Computed values

B4 ZnO, substitutional Ir on the Zn site, net spin moment: 0 μB for charge +3, 1 μB for charge +2 / HSE06 + one-dimensional multiphonon theory (remark: the repulsion is overstated; such values missed their lab check badly, and real capture can be far faster) / direct multiphonon capture cross-section at 300 K (hole capture at charge +2) 2e-20 cm² / direct multiphonon capture cross-section at 150 K (hole capture at charge +2) 4.1e-22 cm² / direct multiphonon capture cross-section at 450 K (hole capture at charge +2) 1.2e-19 cm² / direct multiphonon capture coefficient at 300 K (hole capture at charge +2) 1.8e-13 cm³/s / activation energy of the capture cross-section near 300 K (hole capture at charge +2) 0.13 eV
indium zinc oxide (amorphous, 1 In per 2 Zn), O atom (neighbours Zn at 2.02 Å (which has 4 O), Zn at 2.02 Å (4 O), Zn at 2.05 Å (4 O), In at 2.15 Å (5 O); 1.66 Å from the defect) at an O vacancy (charge +2; the missing O was bonded to 1 In and 3 Zn; nearest metals Zn at 1.8 Å, In at 2.5 Å, Zn at 2.5 Å, Zn at 2.6 Å and In at 3.3 Å) / LAK ΔSCF on r2SCAN geometries (remark: not checked against measurements; a learned potential made the glass; includes a lasting rearrangement of the glass; without the cell's charged background, about 0.2 eV higher per unit of positive charge) / core-level O 1s binding-energy shift (relative to its element's mean in the defect-free film) 0.59 eV
amorphous InGaZnO4, O atom (bonded to 1 In, 1 Ga and 2 Zn; to 1 In, 1 Ga and 1 Zn without the defect; 3.97 Å from the defect) at an O vacancy holding two H (charge 0; as one H on metal and a hydroxyl; the missing O was bonded to 3 In; nearest metals In at 2.0 Å, In at 2.2 Å, In at 2.3 Å, Zn at 3.0 Å and In at 3.2 Å) / LAK on r2SCAN geometries (remark: such values missed their lab check; a learned potential made the glass; includes a lasting rearrangement of the glass) / quadrupole coupling C_Q of ¹⁷O 3.77 MHz
bare C54-phase TiSi2(001), surface Ti atom (bonded to 10 Si, and to C of the adsorbate; 2.1 Å below the adsorbate-free surface's top heavy atom) beside reacted CF (split into C (on Si and Ti) and F (on Ti)), surface coverage 0.64 nm⁻² / r2SCAN+rVV10 (remark: the thin slab distorts; the surface is metastable, as it has a lower form; other products may be lower) / shortest bond length Ti-Si 2.64 Å / longest bond length Ti-Si 2.77 Å / bond length Ti-C (to the adsorbate) 2.47 Å
tetragonal MoSi2 (I4/mmm, #139), free-standing (110) nanofilm (thickness 2.94 nm), slab of 13 atomic layers, ordered N adlayer (5.6 atoms/nm²) on the top surface, 300 K, transport along [1-10] / RPBE on rescaled r2SCAN geometries (remark: not checked against measurements) / ballistic conductance per width (Fermi level shifted by -0.2 eV) 5.70 G₀/nm / ballistic conductance per width (Fermi level shifted by -0.1 eV) 4.64 G₀/nm / ballistic conductance per width (Fermi level shifted by +0.1 eV) 7.83 G₀/nm / ballistic conductance per width (Fermi level shifted by +0.2 eV) 7.95 G₀/nm
fluorinated (-111) facet of m-HfO2 carrying 18.3 F per square nanometre, reaction Hf(OCH3)2* + F* + Si(CH3)3(OCH3)(g) → Hf(OCH3)3* + SiF(CH3)3(g) at a top Hf atom (originally bonded to 6 F; already out on the surface, 6.3 Å from its lattice site), rebuilt surface, 1.31 nm² simulation cell / RPBE//r2SCAN+rVV10 (remark: not checked against measurements; includes a rearrangement of the surface; the surface has many rebuilt forms, and lower ones may exist; the surface is metastable, as it has a lower form) / reaction energy of the ligand's uptake -0.18 eV
diamond cubic Si (Fd-3m), Sn on Si's site next to interstitial Co, charge +1, spin 1, about C2v symmetry, nucleus: Si with 4 Si at 2.35 to 2.39 Å and 1 Co at 2.40 Å, 2.4 Å from the atom with the most spin, mean of 2 alike / r2SCAN on HSE06 geometries / net spin on the atom (in its Voronoi cell) 0.049 electrons
clean (110)-oriented InP surface, Hf atom (bonded to 3 N and 5 C) of intact adsorbed HfCp(NMe2)3, surface coverage 0.68 nm⁻² / PBEsol ΔSCF on r2SCAN+rVV10 geometries (remark: not checked against measurements; less sure for a transition metal in a compound) / core-level Hf 4f7/2 binding-energy shift (relative to Hf bonded to 3 N and 5 C in gaseous HfCp(NMe2)3) 0.65 eV
α-cristobalite SiO2(101) surface with 4.9 single silanol groups per nm², C atom (in a molecule with no bond to the surface; bonded to 3 H and C; one of 3 alike) of intact adsorbed tBuNHNH2, surface coverage 0.61 nm⁻² / PBEsol ΔSCF on r2SCAN+rVV10 geometries (remark: not checked against measurements) / core-level C 1s binding-energy shift (relative to C bonded to 3 H and C in gaseous tBuNHNH2, a mean over 3 such atoms) 0.61 eV
[Hg(C2H8N2)2]²⁺ in aqueous solution, roughly tetrahedral, singlet, ligand bound by 4 amine N; ligand, in any protonation state: ethylenediamine / B3LYP-D4/C-PCM with no outer waters / highest harmonic wavenumber 3567 cm-1
a-In–Ga–Zn–O with cation ratio In:Ga:Zn = 2:3:1, O atom (bonded to 1 In and 2 Ga; 2.72 Å from the defect) at an O vacancy holding one H (charge -1; as H on metal; the missing O was bonded to 3 In and 1 Ga; nearest metals Ga at 2.0 Å, In at 2.3 Å, In at 2.3 Å, In at 2.4 Å and Ga at 2.8 Å) / HSE06 on r2SCAN geometries (remark: such values missed their lab check; a learned potential made the glass; it may ionize in a larger cell; metals trap two of the electrons, and in HSE06 such forms are almost never as stable as charge +1; includes a lasting rearrangement of the glass) / quadrupole coupling C_Q of ¹⁷O 5.87 MHz
gas-phase ligand metathesis Mo(N(CH3)2)4 + Al(CH3)3 → Mo(N(CH3)2)3(CH3) + Al(N(CH3)2)(CH3)2 / PW6B95-D3(BJ)//ωB97X-D3(BJ) (remark: not checked against measurements; a ground state's spin is unsure) / reaction enthalpy at 298 K 4.1 kJ/mol